DFT results

r²SCAN+rVV10 run on isolated slab with 2 metal-atom layers built from bulk ferroelectric Pca21 Hf0.5Zr0.5O2 in the (010) orientation, c as the polar axis, Hf layers alternating with Zr layers, each surface carrying 2 adsorbed H2O per 27 Å² (remark: this method missed its lab check) finished: surface energy σ (mean of both faces, relative to the crystal and free H2O at 0 K) = -0.13 J/m^2
PBEsol on r²SCAN+rVV10 geometries run on antipolar o-ZrO2 (211) film (Pbca, freestanding, 5 cation layers thick), hkl in the 10.1 × 5.3 × 5.1 Å cell setting, 3 HF/91 Å² adsorbed on each face (remark: not checked against measurements) finished: surface energy σ (mean of both faces, relative to the crystal and free HF at 0 K) = 0.21 J/m^2, total energy referenced to the bulk monoclinic (P21/c) crystal and isolated HF molecules at T = 0 K = 102.2 meV per cation, total energy of the corresponding bulk phase relative to the bulk m-phase (P21/c) = 41.0 meV per cation, [E(slab + n HF) − E(bare slab) − n E(HF)]/n = -1.852 eV
LDA on r²SCAN+rVV10 geometries run on antipolar o-HfO2 (001) film (Pbca, freestanding, 6 cation layers thick), hkl for a 10.0 × 5.2 × 5.0 Å cell, ε_biax = +1.5%, bare (remark: not checked against measurements; it may have no barrier to the lower form; only metastable) finished: surface energy σ (mean of both faces, relative to the equally strained crystal) = 2.05 J/m^2, energy difference ΔE relative to the undeformed monoclinic (P21/c) bulk crystal = 645.3 meV per cation, vacuum-level difference ΔE_vac between the two sides (absolute value) = 0.00 eV
PBEsol on r²SCAN+rVV10 geometries run on a free-standing (100) film of 6 cation layers cut from α-PbO2-type (Pbcn) GeO2, indexed on a 4.3 × 5.3 × 4.8 Å cell, with 3 H2O taken up on each face per 25 Å² cell (remark: the same calculation in r2SCAN+rVV10 missed its lab check) finished: surface energy σ (mean of both faces, relative to the crystal and free H2O at 0 K) = -0.81 J/m^2, [E(slab + n H2O) − E(bare slab) − n E(H2O)]/n = -1.292 eV